Relaxed structures from a DFT study of AlI3 adsorbed on Al/Ir-terminated IrAl(110) precovered with 9.8 F per nm²

They can include metastable forms and reference structures, such as a clean host or a free molecule. Learned potentials proposed many of the starting structures, and made any amorphous part.

A slab (Al33F10I3Ir32), relaxed in rev-vdW-DF2 with the first 32 atoms held:
78
Lattice="10.4141 0 0 -3.4714 9.8185 0 0 0 25" pbc="T T F"
Ir 0.868 1.227 6
Al 3.471 1.227 6
Ir 6.075 1.227 6
Al 8.678 1.227 6
Al 0 3.682 6
Ir 2.603 3.682 6
Al 5.207 3.682 6
Ir 7.81 3.682 6
Ir -0.868 6.136 6
Al 1.736 6.136 6
Ir 4.339 6.136 6
Al 6.943 6.136 6
Al -1.736 8.591 6
Ir 0.868 8.591 6
Al 3.471 8.591 6
Ir 6.075 8.591 6
Al 0 0 8.126
Ir 2.603 0 8.126
Al 5.207 0 8.126
Ir 7.81 0 8.126
Ir -0.868 2.455 8.126
Al 1.736 2.455 8.126
Ir 4.339 2.455 8.126
Al 6.943 2.455 8.126
Al -1.736 4.909 8.126
Ir 0.868 4.909 8.126
Al 3.471 4.909 8.126
Ir 6.075 4.909 8.126
Ir -2.603 7.364 8.126
Al 0 7.364 8.126
Ir 2.603 7.364 8.126
Al 5.207 7.364 8.126
Al 3.461 1.231 10.186
Ir 6.055 1.236 10.22
Al -0.009 3.713 10.236
Ir 2.583 3.681 10.25
Al 5.223 3.666 10.186
Ir 7.791 3.713 10.22
Ir -0.875 6.147 10.218
Ir 4.306 6.129 10.221
Al 6.953 6.12 10.233
Al -1.742 8.601 10.208
Ir 0.892 8.573 10.204
Al 3.461 8.616 10.246
Ir 6.089 8.609 10.201
Al 8.625 1.234 10.267
Ir 0.816 1.256 10.27
Al 1.716 6.148 10.285
Ir 2.654 0.012 12.108
Ir 4.314 2.49 12.117
Ir 9.374 2.57 12.208
Ir 5.934 4.904 12.158
Ir 7.762 7.391 12.176
Ir 7.751 0.013 12.304
Ir 0.741 4.974 12.316
Al 5.213 7.363 12.251
Ir 2.508 7.496 12.339
Al 3.263 5.007 12.516
Al -0.059 7.415 12.528
Al 1.616 2.489 12.59
Al -0.017 0.126 12.684
Al 5.221 0.136 12.804
Al 8.552 4.826 12.838
F 0.512 1.614 13.832
F 5.64 1.92 13.849
Al 7.449 2.135 13.828
F 2.86 2.786 13.834
F 7.084 3.959 13.908
F 4.277 5.107 13.935
F -2.065 6.092 14.03
F 7.156 8.88 14.049
F -0.29 7.803 14.359
I 4.232 8.214 14.607
F 1.406 9.574 14.597
I 1.062 5.038 15.05
Al 1.344 7.813 15.052
F 7.954 1.79 15.383
I 1.564 7.981 17.542

A slab (Al33F10I3Ir32), relaxed in rev-vdW-DF2 with the first 32 atoms held:
78
Lattice="10.4141 0 0 -3.4714 9.8185 0 0 0 25" pbc="T T F"
Ir 0.868 1.227 6
Al 3.471 1.227 6
Ir 6.075 1.227 6
Al 8.678 1.227 6
Al 0 3.682 6
Ir 2.603 3.682 6
Al 5.207 3.682 6
Ir 7.81 3.682 6
Ir -0.868 6.136 6
Al 1.736 6.136 6
Ir 4.339 6.136 6
Al 6.943 6.136 6
Al -1.736 8.591 6
Ir 0.868 8.591 6
Al 3.471 8.591 6
Ir 6.075 8.591 6
Al 0 0 8.126
Ir 2.603 0 8.126
Al 5.207 0 8.126
Ir 7.81 0 8.126
Ir -0.868 2.455 8.126
Al 1.736 2.455 8.126
Ir 4.339 2.455 8.126
Al 6.943 2.455 8.126
Al -1.736 4.909 8.126
Ir 0.868 4.909 8.126
Al 3.471 4.909 8.126
Ir 6.075 4.909 8.126
Ir -2.603 7.364 8.126
Al 0 7.364 8.126
Ir 2.603 7.364 8.126
Al 5.207 7.364 8.126
Al 3.455 1.227 10.208
Ir 6.059 1.235 10.224
Ir 0.832 1.262 10.21
Al -0.002 3.702 10.245
Al 5.222 3.667 10.197
Ir 7.798 3.714 10.227
Ir -0.862 6.139 10.223
Ir 4.312 6.129 10.23
Al 6.952 6.132 10.223
Al -1.763 8.598 10.211
Ir 0.873 8.582 10.227
Ir 6.063 8.618 10.17
Al 8.642 1.232 10.273
Ir 2.595 3.677 10.255
Al 1.729 6.143 10.277
Al 3.466 8.617 10.255
Ir 2.493 0.059 12.135
Ir 4.334 2.479 12.139
Ir 9.4 2.533 12.215
Ir 5.957 4.917 12.151
Ir 7.655 7.452 12.162
Ir 7.789 0.035 12.33
Ir 0.759 4.972 12.312
Al 5.198 7.408 12.284
Ir 2.515 7.484 12.324
Al -0.107 7.4 12.443
Al 3.268 4.986 12.538
Al 5.196 0.099 12.58
Al 1.605 2.456 12.654
Al 8.588 4.87 12.757
Al 0.052 0.015 13.147
F 2.89 2.907 13.826
F 5.668 2.102 13.864
Al 7.447 2.166 13.852
F 7.234 4.026 13.882
F 4.352 5.155 13.904
F -2.043 6.191 13.924
F 0.436 1.775 13.951
F -0.327 7.907 14.231
F 1.326 9.702 14.389
I 4.126 8.269 14.641
F 6.989 9.156 14.701
I 1.042 5.158 15.042
Al 1.294 7.97 14.968
F 7.968 1.833 15.402
I 1.319 8.244 17.453

A slab (Al33F10I3Ir32), relaxed in rev-vdW-DF2 with the first 32 atoms held:
78
Lattice="10.4141 0 0 -3.4714 9.8185 0 0 0 25" pbc="T T F"
Ir 0.868 1.227 6
Al 3.471 1.227 6
Ir 6.075 1.227 6
Al 8.678 1.227 6
Al 0 3.682 6
Ir 2.603 3.682 6
Al 5.207 3.682 6
Ir 7.81 3.682 6
Ir -0.868 6.136 6
Al 1.736 6.136 6
Ir 4.339 6.136 6
Al 6.943 6.136 6
Al -1.736 8.591 6
Ir 0.868 8.591 6
Al 3.471 8.591 6
Ir 6.075 8.591 6
Al 0 0 8.126
Ir 2.603 0 8.126
Al 5.207 0 8.126
Ir 7.81 0 8.126
Ir -0.868 2.455 8.126
Al 1.736 2.455 8.126
Ir 4.339 2.455 8.126
Al 6.943 2.455 8.126
Al -1.736 4.909 8.126
Ir 0.868 4.909 8.126
Al 3.471 4.909 8.126
Ir 6.075 4.909 8.126
Ir -2.603 7.364 8.126
Al 0 7.364 8.126
Ir 2.603 7.364 8.126
Al 5.207 7.364 8.126
Al 3.442 1.243 10.146
Ir 0.855 1.207 10.215
Ir 6.077 1.229 10.249
Al 8.68 1.218 10.228
Ir 2.615 3.687 10.214
Al 5.222 3.704 10.182
Ir 7.842 3.68 10.187
Ir -0.881 6.143 10.226
Al 1.733 6.121 10.235
Al -1.734 8.589 10.199
Al 0.023 3.666 10.305
Ir 4.326 6.149 10.262
Al 6.959 6.113 10.253
Ir 0.879 8.6 10.254
Al 3.476 8.588 10.291
Ir 6.084 8.567 10.253
Ir 2.656 0.063 12.102
Ir 4.309 2.42 12.065
Ir 6.181 4.771 12.177
Ir -2.566 7.407 12.199
Ir 9.458 2.433 12.308
Ir 0.835 4.953 12.304
Ir 2.619 7.309 12.376
Al 0.059 7.376 12.439
Ir 4.39 9.778 12.356
Al 6.92 2.436 12.52
Al 5.289 7.251 12.483
Al 0.075 0.135 12.558
Al 3.42 4.818 12.588
Al 1.855 9.814 12.591
Al 8.632 4.83 12.987
F 1.504 1.081 13.734
F 5.687 1.714 13.757
Al 1.176 2.884 13.807
F 2.99 3.119 13.757
F -1.025 7.291 13.835
F 4.658 4.957 13.867
F 7.146 8.78 13.873
F 0.649 9.457 13.852
F 5.19 7.33 14.403
Al 3.78 8.395 14.418
I 8.655 1.442 14.75
F 8.533 4.849 14.67
I 1.649 6.086 14.737
F 0.862 3.095 15.441
I 3.015 8.954 16.732

A slab (Al33F10I3Ir32), relaxed in rev-vdW-DF2 with the first 32 atoms held:
78
Lattice="10.4141 0 0 -3.4714 9.8185 0 0 0 25" pbc="T T F"
Ir 0.868 1.227 6
Al 3.471 1.227 6
Ir 6.075 1.227 6
Al 8.678 1.227 6
Al 0 3.682 6
Ir 2.603 3.682 6
Al 5.207 3.682 6
Ir 7.81 3.682 6
Ir -0.868 6.136 6
Al 1.736 6.136 6
Ir 4.339 6.136 6
Al 6.943 6.136 6
Al -1.736 8.591 6
Ir 0.868 8.591 6
Al 3.471 8.591 6
Ir 6.075 8.591 6
Al 0 0 8.126
Ir 2.603 0 8.126
Al 5.207 0 8.126
Ir 7.81 0 8.126
Ir -0.868 2.455 8.126
Al 1.736 2.455 8.126
Ir 4.339 2.455 8.126
Al 6.943 2.455 8.126
Al -1.736 4.909 8.126
Ir 0.868 4.909 8.126
Al 3.471 4.909 8.126
Ir 6.075 4.909 8.126
Ir -2.603 7.364 8.126
Al 0 7.364 8.126
Ir 2.603 7.364 8.126
Al 5.207 7.364 8.126
Ir 0.86 1.219 10.224
Ir 6.103 1.21 10.179
Al 8.692 1.239 10.237
Al 3.451 1.254 10.167
Ir 2.585 3.717 10.22
Al 5.196 3.676 10.187
Ir 7.789 3.695 10.215
Ir -0.871 6.101 10.171
Al 6.96 6.13 10.223
Al -1.716 8.565 10.231
Ir 0.894 8.586 10.172
Al 0.005 3.686 10.347
Ir 4.328 6.147 10.276
Al 1.708 6.156 10.261
Al 3.457 8.591 10.321
Ir 6.071 8.602 10.28
Ir 4.451 2.326 12.104
Ir 6.002 4.912 12.144
Ir -0.649 9.777 12.09
Ir -2.437 7.207 12.17
Ir 9.47 2.464 12.325
Ir 7.787 0.091 12.353
Ir 0.716 5.13 12.361
Ir 2.416 7.453 12.382
Al 0.229 0.139 12.55
Al 6.906 2.48 12.454
Al 3.248 4.73 12.494
Al 5.241 7.435 12.474
Al 5.245 0.064 12.861
Al -0.123 7.538 13.129
Al 8.668 4.884 13.28
F 2.922 3.152 13.672
F 4.48 5.11 13.722
F 1.509 1.021 13.78
Al 1.117 2.827 13.78
F 7.036 3.818 13.807
F 7.118 8.664 13.755
F 5.002 7.473 14.282
Al 3.521 8.533 14.599
F -0.454 8.155 14.672
F 2.071 9.713 14.662
I 8.684 1.272 14.758
I 1.779 6.019 14.789
F -1.519 5.204 14.915
F 0.848 3.095 15.413
I 3.727 8.378 17.115

A slab (Al33F10I3Ir32), relaxed in rev-vdW-DF2 with the first 32 atoms held:
78
Lattice="10.4141 0 0 -3.4714 9.8185 0 0 0 25" pbc="T T F"
Ir 0.868 1.227 6
Al 3.471 1.227 6
Ir 6.075 1.227 6
Al 8.678 1.227 6
Al 0 3.682 6
Ir 2.603 3.682 6
Al 5.207 3.682 6
Ir 7.81 3.682 6
Ir -0.868 6.136 6
Al 1.736 6.136 6
Ir 4.339 6.136 6
Al 6.943 6.136 6
Al -1.736 8.591 6
Ir 0.868 8.591 6
Al 3.471 8.591 6
Ir 6.075 8.591 6
Al 0 0 8.126
Ir 2.603 0 8.126
Al 5.207 0 8.126
Ir 7.81 0 8.126
Ir -0.868 2.455 8.126
Al 1.736 2.455 8.126
Ir 4.339 2.455 8.126
Al 6.943 2.455 8.126
Al -1.736 4.909 8.126
Ir 0.868 4.909 8.126
Al 3.471 4.909 8.126
Ir 6.075 4.909 8.126
Ir -2.603 7.364 8.126
Al 0 7.364 8.126
Ir 2.603 7.364 8.126
Al 5.207 7.364 8.126
Al 3.481 1.237 10.198
Ir 6.094 1.223 10.211
Ir 0.853 1.251 10.228
Al 5.235 3.667 10.164
Ir 7.807 3.722 10.21
Ir -0.857 6.145 10.205
Ir 4.285 6.135 10.231
Al 6.967 6.141 10.226
Al -1.758 8.596 10.222
Ir 0.871 8.58 10.213
Ir 6.064 8.614 10.174
Al 8.644 1.224 10.253
Al -0.026 3.694 10.269
Ir 2.605 3.671 10.294
Al 1.716 6.133 10.3
Al 3.455 8.605 10.268
Ir 4.461 2.458 12.108
Ir 6.07 4.846 12.106
Ir -0.79 9.811 12.118
Ir 9.417 2.387 12.242
Ir 7.663 7.473 12.18
Ir 0.67 4.994 12.34
Al 5.206 7.343 12.271
Ir 7.777 0.007 12.35
Ir 2.501 7.453 12.356
Al 1.554 2.557 12.537
Al -0.127 7.389 12.517
Al 5.226 0.083 12.616
Al 3.255 4.945 12.655
Al 10.404 0.012 13.093
Al 8.551 4.766 13.051
F 2.96 3.226 13.626
F 1.466 1.205 13.78
F 5.861 2.33 13.885
F 4.525 5.18 13.865
F -2.142 6.264 13.983
Al 7.602 2.086 14.097
F -0.292 7.884 14.342
F 7.966 3.823 14.537
F 1.428 9.757 14.46
I 4.144 8.198 14.613
F 6.814 9.311 14.705
Al 1.347 8.012 14.996
I 0.992 5.093 15.077
F 7.843 1.349 15.577
I 1.455 8.164 17.486

A slab (Al32F10Ir32), relaxed in rev-vdW-DF2 with the first 32 atoms held:
74
Lattice="10.4141 0 0 -3.4714 9.8185 0 0 0 25" pbc="T T F"
Ir 0.868 1.227 6
Al 3.471 1.227 6
Ir 6.075 1.227 6
Al 8.678 1.227 6
Al 0 3.682 6
Ir 2.603 3.682 6
Al 5.207 3.682 6
Ir 7.81 3.682 6
Ir -0.868 6.136 6
Al 1.736 6.136 6
Ir 4.339 6.136 6
Al 6.943 6.136 6
Al -1.736 8.591 6
Ir 0.868 8.591 6
Al 3.471 8.591 6
Ir 6.075 8.591 6
Al 0 0 8.126
Ir 2.603 0 8.126
Al 5.207 0 8.126
Ir 7.81 0 8.126
Ir -0.868 2.455 8.126
Al 1.736 2.455 8.126
Ir 4.339 2.455 8.126
Al 6.943 2.455 8.126
Al -1.736 4.909 8.126
Ir 0.868 4.909 8.126
Al 3.471 4.909 8.126
Ir 6.075 4.909 8.126
Ir -2.603 7.364 8.126
Al 0 7.364 8.126
Ir 2.603 7.364 8.126
Al 5.207 7.364 8.126
Ir -0.867 6.127 10.118
Ir 0.879 1.187 10.236
Al 3.447 1.222 10.248
Ir 6.078 1.23 10.15
Al 0.005 3.649 10.202
Al 5.18 3.69 10.2
Ir 7.764 3.701 10.202
Ir 0.881 8.578 10.156
Al 3.474 8.598 10.209
Al 8.697 1.26 10.261
Ir 2.574 3.713 10.27
Al 6.952 6.125 10.263
Al 1.721 6.155 10.299
Ir 4.34 6.152 10.267
Al -1.721 8.573 10.256
Ir 6.109 8.572 10.319
Ir 4.503 2.335 12.133
Ir 7.679 0.096 12.162
Ir 5.972 4.902 12.195
Ir 0.443 5.043 12.223
Ir -2.228 7.087 12.218
Ir 2.481 7.564 12.204
Ir -0.592 9.622 12.19
Ir -0.877 2.656 12.266
Al 7.03 2.451 12.535
Al 0.078 0.286 12.568
Al 2.895 4.703 12.649
Al 5.542 7.456 12.597
Al 5.26 0.076 13.155
Al 0.152 7.373 13.259
Al 8.562 4.737 13.512
F 4.284 5 13.674
F 6.53 8.706 13.674
F 4.248 7.492 13.769
F 1.289 0.834 13.947
F 2.404 3.334 13.877
F 7.018 3.675 13.962
Al 0.771 2.601 14.146
F 5.484 0.415 14.779
F 0.205 7.66 14.899
F -1.725 5.424 15.024
F 0.416 2.831 15.74
